compound	system	theory	remark	mean Born effective charge of Y [e]	mean Born effective charge of Hf [e]	mean Born effective charge of O [e]
t-HfO2:Y (P42/nmc) with 12.5% Y on the cation sublattice and 3.12% charge-compensating V_O on the O sublattice	-2% biaxial strain relative to the polar phase's (111) plane, lowest-energy orientation for this phase, one Hf28Y4O62 SQS cell	r2SCAN+rVV10	the tetragonal cell is distorted, and is tetragonal only on average	3.95	5.20	-2.60